First-principles data

- clean Si(100)-p(2×2) surface with asymmetric dimers, surface Si atom (bonded to 3 Si, and to B of the adsorbate; 0.3 Å below the adsorbate-free surface's top heavy atom) beside intact adsorbed BH3, surface coverage 0.85 nm⁻²: r²SCAN+rVV10 (remark: partly dissociated, with a bond stretched by over 18%) shortest Si–Si bond length 2.34 angstrom, largest bond length d(Si–Si) 2.36 angstrom, Si–B bond length to the adsorbate 2.03 angstrom